formula & space group & functional & remark & ΔE_mix vs. I4/mmm Pd8Si and I4/mmm Pt8Si [meV/atom] \\
\hline
Pd5Pt3Si & Imm2 & SOGGA & doubtful: the cell and its end members may not have kept one structure & -10.33 \\
Pd2Pt6Si & Immm & r²SCAN & doubtful: the cell and its end members may not have kept one structure & 1.641 \\